DFT results

Sr₂Mn₂O₅ in Pbam, No. 55
functional: PBE
net spin moment: 0.00 μ_B/atom

PdZrS2 in P3m1
functional: r2SCAN
net spin moment: 0.00 μ_B/atom

Na₇Re₂N₇ in P-1, No. 2
functional: r2SCAN
net spin moment: 0.00 μ_B/atom

Lu₆FeBi₂ in P-62m, No. 189
functional: r2SCAN
net spin moment: 0.10 μ_B/atom

NaSmTe₂ in Fd-3m, No. 227
functional: PBE
remark: 4f moments left out
net spin moment: 0.00 μ_B/atom

NaH₃F₄ in P6₃22, No. 182
functional: r²SCAN+rVV10
net spin moment: 0.00 μ_B/atom

NaMnAsPO₇ in P1, No. 1
functional: r2SCAN
net spin moment: 0.00 μ_B/atom

ordered Ba₀.₅Sr₀.₅HfO₃ in Imm2, No. 44
functional: HSE06
net spin moment: 0.00 μ_B/atom

BaBi₂S₄ in R-3m, No. 166
functional: r²SCAN+rVV10
net spin moment: 0.00 μ_B/atom

CsH₄IF₄ in I-4, No. 82
functional: PBE
net spin moment: 0.00 μ_B/atom

TlFeCl₄ in Cm, No. 8
functional: r²SCAN+U+rVV10
net spin moment: 0.00 μ_B/atom

SrAlSi in P-6m2
functional: PBE
net spin moment: 0.00 μ_B/atom